Computed values

the elementary step SiH₃SiH* → SiH₃* + SiH* on Si-terminated RhSi(011) in the MnP structure (b < a < c setting) was studied in harmonic transition-state theory on r2SCAN+rVV10//rev-vdW-DF2 (remark: the same calculation in rev-vdW-DF2 missed its lab check on barriers), where its log10 of the forward rate constant in s⁻¹ (200 °C) equals 6.6, its log10 of the forward rate constant in s⁻¹ (300 °C) equals 7.7, its log10 of the forward rate constant in s⁻¹ (400 °C) equals 8.5 and its log10 of the backward rate constant in s⁻¹ (300 °C, per site at unit coverages) equals 3.7.

the reaction Al(EtCp)(CH3)* → Al(CH3)* + (EtCp)* on Al/Co-terminated CoAl(110) was studied in harmonic transition-state theory on RPBE//rev-vdW-DF2, where its log10 of the forward rate constant in s⁻¹ (200 °C) equals 9.1, its log10 of the forward rate constant in s⁻¹ (300 °C) equals 9.8, its log10 of the forward rate constant in s⁻¹ (400 °C) equals 10.3 and its log10 of the backward rate constant in s⁻¹ (300 °C, per site at unit coverages) equals 4.9.

the reaction CHCHCCHC* → CHCCHC* + CH* on Ni(111) was studied in harmonic transition-state theory on RPBE//rev-vdW-DF2 (remark: the barrier may be too low, as DFT didn't follow the whole path), where its log10 of the forward rate constant in s⁻¹ (200 °C) equals 0.2, its log10 of the forward rate constant in s⁻¹ (300 °C) equals 2.5, its log10 of the forward rate constant in s⁻¹ (400 °C) equals 4.1 and its log10 of the backward rate constant in s⁻¹ (300 °C, per site at unit coverages) equals 3.5.

cyclo[C(O)CHCHCHCHCHCHCH](ads) + O(ads) → cyclo[C(O)CCHCHCHCHCHCH](ads) + OH(ads) on Cu(111) was studied in harmonic transition-state theory on rev-vdW-DF2 (remark: this method missed its lab check on barriers), where its log10 of the forward rate constant in s⁻¹ (200 °C, per site at unit coverages) equals 2.9, its log10 of the forward rate constant in s⁻¹ (300 °C, per site at unit coverages) equals 4.8, its log10 of the forward rate constant in s⁻¹ (400 °C, per site at unit coverages) equals 6.1 and its log10 of the backward rate constant in s⁻¹ (300 °C, per site at unit coverages) equals 6.0.

Within harmonic transition-state theory on RPBE//rev-vdW-DF2, the decomposition of surface-bound CH₂ to surface-bound CH and hydrogen adatom on Mo(321) is found to have a log10 of the forward rate constant in s⁻¹ (200 °C) of 8.7, a log10 of the forward rate constant in s⁻¹ (300 °C) of 9.4, a log10 of the forward rate constant in s⁻¹ (400 °C) of 9.9 and a log10 of the backward rate constant in s⁻¹ (300 °C, per site at unit coverages) of 3.8.

C₂H₂(ads) → 2 CH(ads) on Ru(0001) with 3.9 preadsorbed O atoms per nm² (lateral cell area: 1.02 nm²) was studied in harmonic transition-state theory on RPBE//rev-vdW-DF2, where its log10 of the forward rate constant in s⁻¹ (200 °C) equals 3.6, its log10 of the forward rate constant in s⁻¹ (300 °C) equals 5.2, its log10 of the forward rate constant in s⁻¹ (400 °C) equals 6.3 and its log10 of the backward rate constant in s⁻¹ (300 °C, per site at unit coverages) equals 5.7.

Within harmonic transition-state theory on r2SCAN+rVV10//rev-vdW-DF2, the reaction Ta(N(CH3)2)3(NH2)* → Ta(N(CH3)2)2(NH2)* + N(CH3)2* on N-terminated ε-TaN(10-11) (remark: the same calculation in rev-vdW-DF2 missed its lab check on barriers) is found to have a log10 of the forward rate constant in s⁻¹ (200 °C) of 7.0, a log10 of the forward rate constant in s⁻¹ (300 °C) of 8.2, a log10 of the forward rate constant in s⁻¹ (400 °C) of 9.1 and a log10 of the backward rate constant in s⁻¹ (300 °C, per site at unit coverages) of 1.3.

SiH₂I₂(ads) → SiHI₂(ads) + H(ads) on Si-terminated NiSi₂(111) was studied in harmonic transition-state theory on r2SCAN+rVV10//rev-vdW-DF2 (remark: the same calculation in rev-vdW-DF2 missed its lab check on barriers), where its log10 of the forward rate constant in s⁻¹ (200 °C) equals 5.9, its log10 of the forward rate constant in s⁻¹ (300 °C) equals 7.1, its log10 of the forward rate constant in s⁻¹ (400 °C) equals 8.0, its log10 of the backward rate constant in s⁻¹ (300 °C, per site at unit coverages) equals -2.1 and its log10 of the reaction probability per collision from the gas (300 °C) equals -5.3.